Relaxed structures from a DFT study of N on O's site next to a vacancy of O in SnO2 (P42/mnm)

They can include metastable forms, forms that only their symmetry keeps from distorting, and reference structures, such as a clean host or a free molecule. Many lattices were held, and may come from another functional. Learned potentials proposed many of the starting structures, and made any amorphous part.

A supercell with the defect (1 N, 46 O and 24 Sn atoms, charge +1), relaxed in r2SCAN:
71
Lattice="0 0 -9.602 -9.5191 0 3.2007 4.7596 9.5191 0" pbc="T T T"
O -0.909 0.932 -8.019
Sn -2.372 2.382 -8.004
O 0.952 3.859 -8.009
O -0.939 5.675 -7.997
Sn 2.367 7.135 -7.985
O 0.941 8.607 -7.998
O -8.108 1.382 -6.501
Sn -4.743 0.019 -6.41
O -3.278 1.457 -6.402
O -6.267 3.282 -6.361
O -1.48 3.324 -6.39
Sn -4.785 4.73 -6.39
Sn -0.006 4.748 -6.4
O -3.311 6.18 -6.364
O 1.437 6.214 -6.404
O -1.462 8.093 -6.44
O 3.34 8.052 -6.401
Sn -7.287 2.231 -4.907
O -0.909 0.923 -4.782
O -5.624 1 -4.815
Sn -2.372 2.362 -4.796
O 0.958 3.86 -4.794
O -0.915 5.7 -4.806
Sn 2.359 7.139 -4.819
Sn -2.321 7.196 -4.829
O -3.834 8.585 -4.818
O 0.911 8.595 -4.808
O -3.92 3.773 -4.745
O -5.729 5.602 -4.742
Sn -9.475 0.035 -3.202
Sn -4.753 0.025 -3.2
O -3.277 1.437 -3.201
N -7.977 1.503 -3.201
O -1.481 3.335 -3.201
Sn -0.003 4.772 -3.2
Sn -4.585 4.924 -3.199
O 1.459 6.201 -3.213
O -3.2 6.294 -3.2
O 3.29 8.006 -3.21
O -1.44 8.116 -3.203
Sn 4.715 9.455 -3.188
O -3.917 3.776 -1.655
O -5.73 5.605 -1.659
O -0.967 0.874 -1.601
O -5.625 0.994 -1.583
Sn -2.371 2.365 -1.604
O 0.911 3.826 -1.602
O -0.905 5.717 -1.6
Sn 2.35 7.11 -1.6
Sn -2.321 7.201 -1.574
O -3.832 8.586 -1.585
O 0.913 8.584 -1.598
Sn -7.286 2.231 -1.494
Sn -4.737 0.012 0.009
O -3.286 1.461 0.001
O -6.265 3.282 -0.041
O -1.478 3.329 -0.012
Sn -4.786 4.733 -0.01
Sn -0.006 4.769 -0.002
O -3.308 6.18 -0.038
O 1.455 6.203 0.015
O 3.295 8.003 0.007
O -1.46 8.091 0.04
Sn 4.713 9.459 -0.012
O -8.109 1.382 0.099
O -5.655 0.963 1.599
Sn -7.133 2.39 1.6
O -3.877 3.803 1.6
O -5.711 5.64 1.601
Sn -2.413 7.1 1.601
O -3.896 8.508 1.601

A supercell with the defect (1 N, 46 O and 24 Sn atoms, charge +1), relaxed in HSE06:
71
Lattice="0 0 -9.602 -9.5191 0 3.2007 4.7596 9.5191 0" pbc="T T T"
O -0.909 0.928 -8.02
Sn -2.372 2.381 -8.004
O 0.948 3.857 -8.01
O -0.938 5.671 -7.997
Sn 2.367 7.134 -7.984
O 0.94 8.61 -7.997
O -8.114 1.386 -6.507
Sn -4.741 0.02 -6.41
O -3.279 1.463 -6.4
O -6.27 3.275 -6.358
O -1.479 3.317 -6.391
Sn -4.784 4.731 -6.39
Sn -0.005 4.744 -6.4
O -3.311 6.186 -6.366
O 1.444 6.211 -6.403
O -1.46 8.088 -6.44
O 3.338 8.05 -6.401
Sn -7.298 2.221 -4.914
O -0.909 0.918 -4.782
O -5.633 0.988 -4.818
Sn -2.371 2.362 -4.796
O 0.952 3.858 -4.79
O -0.914 5.697 -4.808
Sn 2.36 7.138 -4.819
Sn -2.317 7.2 -4.832
O -3.831 8.592 -4.819
O 0.913 8.598 -4.808
O -3.913 3.787 -4.743
O -5.719 5.604 -4.74
Sn -9.471 0.038 -3.202
Sn -4.753 0.024 -3.2
O -3.285 1.445 -3.201
N -7.977 1.514 -3.2
O -1.48 3.329 -3.2
Sn -0.003 4.772 -3.201
Sn -4.571 4.94 -3.2
O 1.46 6.203 -3.213
O -3.194 6.306 -3.2
O 3.287 8.002 -3.21
O -1.436 8.112 -3.204
Sn 4.711 9.451 -3.187
O -3.913 3.789 -1.657
O -5.721 5.606 -1.661
O -0.971 0.868 -1.603
O -5.632 0.982 -1.583
Sn -2.372 2.364 -1.604
O 0.913 3.833 -1.601
O -0.905 5.713 -1.6
Sn 2.348 7.108 -1.6
Sn -2.317 7.205 -1.572
O -3.829 8.593 -1.583
O 0.914 8.588 -1.596
Sn -7.296 2.221 -1.487
Sn -4.736 0.012 0.009
O -3.287 1.466 0.001
O -6.267 3.274 -0.045
O -1.478 3.323 -0.013
Sn -4.785 4.733 -0.011
Sn -0.007 4.769 -0.001
O -3.306 6.185 -0.035
O 1.456 6.205 0.016
O 3.291 8.001 0.007
O -1.458 8.086 0.04
Sn 4.708 9.456 -0.013
O -8.115 1.386 0.104
O -5.656 0.959 1.599
Sn -7.131 2.393 1.6
O -3.879 3.807 1.601
O -5.71 5.636 1.6
Sn -2.412 7.1 1.602
O -3.895 8.512 1.601

A supercell with the defect (1 N, 46 O and 24 Sn atoms, charge +1), relaxed in PBEsol:
71
Lattice="0 0 -9.602 -9.5191 0 3.2007 4.7596 9.5191 0" pbc="T T T"
O -0.892 0.947 -8.019
Sn -2.372 2.383 -8.004
O 0.944 3.851 -8.005
O -0.932 5.682 -7.998
Sn 2.368 7.136 -7.984
O 0.933 8.602 -7.998
O -8.094 1.372 -6.504
Sn -4.743 0.02 -6.41
O -3.263 1.446 -6.402
O -6.28 3.292 -6.358
O -1.494 3.335 -6.389
Sn -4.786 4.731 -6.389
Sn -0.009 4.749 -6.4
O -3.303 6.172 -6.362
O 1.443 6.209 -6.405
O -1.474 8.103 -6.443
O 3.335 8.059 -6.4
Sn -7.288 2.229 -4.906
O -0.892 0.937 -4.782
O -5.607 1.018 -4.815
Sn -2.373 2.362 -4.796
O 0.949 3.853 -4.796
O -0.906 5.709 -4.806
Sn 2.358 7.14 -4.82
Sn -2.32 7.199 -4.83
O -3.846 8.576 -4.817
O 0.897 8.586 -4.807
O -3.937 3.757 -4.745
O -5.728 5.602 -4.741
Sn -9.473 0.037 -3.202
Sn -4.756 0.029 -3.2
O -3.261 1.422 -3.201
N -7.951 1.479 -3.2
O -1.496 3.349 -3.201
Sn -0.003 4.772 -3.2
Sn -4.585 4.92 -3.2
O 1.471 6.192 -3.214
O -3.188 6.283 -3.2
O 3.281 8.012 -3.21
O -1.452 8.126 -3.204
Sn 4.714 9.455 -3.188
O -3.936 3.759 -1.656
O -5.73 5.605 -1.66
O -0.956 0.883 -1.602
O -5.609 1.01 -1.583
Sn -2.371 2.366 -1.604
O 0.899 3.817 -1.602
O -0.892 5.728 -1.599
Sn 2.348 7.11 -1.6
Sn -2.319 7.203 -1.574
O -3.843 8.577 -1.586
O 0.899 8.575 -1.599
Sn -7.286 2.229 -1.495
Sn -4.737 0.013 0.008
O -3.271 1.451 0.001
O -6.277 3.291 -0.044
O -1.49 3.341 -0.012
Sn -4.787 4.734 -0.012
Sn -0.006 4.769 -0.001
O -3.3 6.173 -0.04
O 1.465 6.196 0.017
O 3.287 8.01 0.007
O -1.471 8.101 0.043
Sn 4.712 9.46 -0.012
O -8.095 1.371 0.102
O -5.64 0.976 1.599
Sn -7.128 2.395 1.6
O -3.891 3.793 1.6
O -5.704 5.646 1.602
Sn -2.417 7.098 1.601
O -3.912 8.495 1.601

A supercell with the defect (1 N, 46 O and 24 Sn atoms, charge +1), relaxed in RPBE:
71
Lattice="0 0 -9.602 -9.5191 0 3.2007 4.7596 9.5191 0" pbc="T T T"
O -0.86 0.985 -8.019
Sn -2.372 2.384 -8.003
O 0.935 3.836 -7.997
O -0.917 5.708 -8
Sn 2.37 7.138 -7.983
O 0.91 8.575 -7.999
O -8.058 1.341 -6.496
Sn -4.744 0.019 -6.409
O -3.231 1.41 -6.404
O -6.302 3.321 -6.361
O -1.518 3.365 -6.387
Sn -4.788 4.73 -6.39
Sn -0.014 4.757 -6.4
O -3.289 6.148 -6.359
O 1.455 6.195 -6.405
O -1.5 8.129 -6.441
O 3.318 8.086 -6.399
Sn -7.275 2.238 -4.898
O -0.86 0.976 -4.782
O -5.572 1.059 -4.816
Sn -2.375 2.362 -4.796
O 0.941 3.838 -4.805
O -0.889 5.734 -4.803
Sn 2.357 7.142 -4.82
Sn -2.326 7.197 -4.826
O -3.873 8.546 -4.813
O 0.871 8.561 -4.805
O -3.975 3.715 -4.743
O -5.73 5.605 -4.739
Sn -9.469 0.044 -3.201
Sn -4.761 0.035 -3.2
N -7.903 1.436 -3.201
O -3.225 1.385 -3.2
O -1.522 3.38 -3.203
Sn -0.001 4.771 -3.201
Sn -4.599 4.898 -3.199
O -3.177 6.245 -3.199
O 1.49 6.169 -3.213
O 3.263 8.04 -3.212
O -1.477 8.15 -3.203
Sn 4.718 9.46 -3.19
O -3.972 3.718 -1.657
O -5.734 5.608 -1.662
O -0.923 0.918 -1.602
O -5.574 1.052 -1.583
Sn -2.37 2.368 -1.604
O 0.874 3.784 -1.602
O -0.871 5.752 -1.598
Sn 2.348 7.114 -1.6
Sn -2.324 7.199 -1.576
O -3.869 8.547 -1.59
O 0.874 8.551 -1.601
Sn -7.273 2.239 -1.504
Sn -4.738 0.013 0.007
O -3.24 1.418 0.003
O -6.297 3.319 -0.04
O -1.515 3.372 -0.012
Sn -4.789 4.734 -0.012
Sn -0.003 4.769 -0.001
O -3.286 6.148 -0.043
O 1.484 6.174 0.016
O 3.268 8.039 0.008
O -1.497 8.129 0.041
Sn 4.716 9.465 -0.01
O -8.059 1.342 0.093
O -5.613 1.005 1.599
Sn -7.128 2.392 1.599
O -3.911 3.768 1.6
O -5.685 5.673 1.602
Sn -2.421 7.1 1.601
O -3.935 8.47 1.601
